DFT results

Calculations on substitutional Au next to the H interstitial in diamond cubic elemental silicon (C1-symmetric defect with net charge +1) with r2SCAN yield a bond length H-Si (at the defect, 64-site cell, one k-point) of 1.650 Å and a net spin moment of 1 μB.
With HSE06 at r²SCAN's lattice, we obtain for a Si antisite on the Hf site next to the H interstitial in zircon-type hafnium(IV) silicate (C1-symmetric defect with net charge -1) a bond length H-Si (at the defect) of 1.398 Å.
Calculations on an O vacancy next to the H interstitial in sinoite (disilicon dinitride oxide) (C1-symmetric defect with net charge -1) with RPBE at r²SCAN's lattice yield a bond length H-Si (at the defect) of 1.550 Å.